Computed values

Crystal, Symmetry, System, Functional, Remark, Electron work function [eV]
ScPdSi, P-6m2, "(11-20) surface, 8.4 Å film", DFT (PBEsol), -, 4.20
LaGa3, C2/m, "(001) surface, 6.9 Å film", HSEsol, -, 4.11
rhombohedral V6Au, R-3, "(10-10) facet, film thickness 9.7 Å", hybrid DFT (HSE06), -, 4.27
InAl5, P4/mmm, "(110) surface, 6.3 Å film", DFT (r2SCAN), doubtful, 4.48